Computed values

When TaNbN2 (space group P4/mmm) is calculated with r2SCAN+SOC, the D(E) averaged from about 0.2 eV below to about 0.2 eV above EF is 0.450 states/eV per atom.

We ran DFT-LDA on TaCo2Al (space group P4/mmm) and found that its D(E) averaged from about 0.2 eV below to about 0.2 eV above EF is 0.688 states/eV per atom and its average Fermi velocity is 3.863 10⁵ m/s.

When PtSn2 (space group Fm-3m) (at the lattice parameters of PtAl2) is calculated with DFT (PBE), the D(E) averaged from about 0.2 eV below to about 0.2 eV above EF is 0.278 states/eV per atom and the average Fermi velocity is 7.594 10⁵ m/s.

When TiGe (space group P63/mmc) is calculated with DFT (PBEsol), the D(E) averaged from about 0.2 eV below to about 0.2 eV above EF is 0.280 states/eV per atom, the orientationally averaged unscreened plasma frequency is 1.925 eV, the Drude ħω_p (ab-plane component) is 1.512 eV, the bare c-axis plasma frequency ωp,c is 2.559 eV, the ⟨ρλ⟩ (orientational average) is 51.43 10⁻¹⁶ Ω m² and the resistivity–mean free path product in the basal plane is 76.32 10⁻¹⁶ Ω m².